We ran r²SCAN on the low-temperature trilithium arsenate(0 1 0) surface and found that its specific surface energy is 0.54 J m⁻².